Simulation summary

| compound | space group | system | theory | result |
|---|---|---|---|---|
| BaPdNiGa | R3m | In at the Pd position, 1/8 substitution | r2SCAN meta-GGA | DOS near EF (about ±0.4 eV) 0.550 states/eV per atom |
| Hf2GaAl3 | R-3m | Zr at the Hf position, 1/8 substitution | WC | DOS near EF (about ±0.4 eV) 0.365 states/eV per atom |
| Cu7In | Fm-3m | neutral vacant Cu site (next to 12 Cu), 32 atoms/cell | DFT (PBEsol) | DOS near EF (about ±0.4 eV) 0.288 states/eV per atom |
| Sc4WRu5 | P4/mmm | neutral antisite Sc on the W sublattice, 40 atoms/cell | DFT (PBEsol) | DOS near EF (about ±0.4 eV) 0.644 states/eV per atom |
| NbIr3 | Pm-3m | Mg substituting for Ir, 1 in 24 | DFT (PBEsol) | DOS near EF (about ±0.4 eV) 0.444 states/eV per atom |
| Mn4FeNi15 | P4/mmm | Al substituting for Ni (site 1 of 6), 3.33% Al | r2SCAN meta-GGA | DOS near EF (about ±0.4 eV) 0.561 states/eV per atom; spin polarisation of the electronic states near the Fermi level -32.66 %; total magnetization of the cell 54.24 μB; largest local magnetic moment (spin contribution) 3.655 μB |
| La2CoAl8 | P4/mmm | neutral Al vacancy (site 3 of 3), 33-atom cell | HSE06 hybrid DFT | DOS near EF (about ±0.4 eV) 0.318 states/eV per atom |
| Sr2Pd4PSb3 | P-4m2 | Bi at the Sb position (4-fold site), 1/12 substitution | OFR2 | DOS near EF (about ±0.4 eV) 0.483 states/eV per atom |
| LaY14Zr | P4/mmm | neutral vacant Y site (site 2 of 5), 32 atoms/cell | DFT (PBEsol) | DOS near EF (about ±0.4 eV) 1.554 states/eV per atom |
| PdIn2 | I4/mcm | neutral interstitial N atom, 24 atoms/cell | DFT (PBEsol) | DOS near EF (about ±0.4 eV) 0.391 states/eV per atom |
| Sr2Pt3AuGe4 | P-4m2 | - | HISS | DOS near EF (about ±0.4 eV) 0.322 states/eV per atom |
| TiCoSi | P-62m | Mn at the Ti position, 1/9 substitution | DFT (PBEsol) | DOS near EF (about ±0.4 eV) 0.736 states/eV per atom; spin polarisation of the electronic states near the Fermi level -2.14 %; total magnetization of the cell 2.457 μB; largest local magnetic moment (spin contribution) 2.328 μB |